Simulation summary

Measurements on BaO (Fm-3m) find a cohesive energy of 983 kJ/mol (298.15 K, enthalpy of atomisation at 298 K). Measurements on BaO (halite type, Fm-3m) find a density of 6.02 g/cm³. We ran DFT-r2SCAN on BaO [P6_3/mmc, no. 194] and found that its density is 6.08 g/cm³, its energy above competing phases is 11 meV/atom and its cohesive energy is 5.19 eV/atom.

We ran r2SCAN+U on Mn3(PO4)2 [P2_1/c, no. 14] (remark: the magnetic order is undecided) and found that its largest atomic moment is 4.25 μB, its magnetisation is 0.37 T and its lead of parallel spins over the best other order is -10 meV per magnetic atom.

We ran DFT-HSE06 on NaCaScSe3 [C2/m, no. 12] and found that its calculated band gap is 2.4 eV.

We ran DFT-r2SCAN on Cd3Al2Si3O12 garnet and found that its energy of formation is -2.6 eV per atom.